Within PBEsol, Cs2K2Mg4SbAs3 (I4mm) (remark: doubtful) is found to have an average ε∞ of 7.387 and a direction-averaged n(0) of 2.718. CsKPdH6 (F-43m) was studied in PBEsol, where its average ε∞ equals 2.892, its direction-averaged n(0) equals 1.700 and its optical birefringence (extraordinary minus ordinary) equals 0.000. Within PBEsol, ZnCdHgS3 (Cc) (remark: doubtful) is found to have an average ε∞ of 7.365 and a direction-averaged n(0) of 2.714. AgHg2AlTe4 (I-42m) was studied in r²SCAN+D3(BJ) (remark: doubtful), where its average ε∞ equals 10.52 and its direction-averaged n(0) equals 3.243.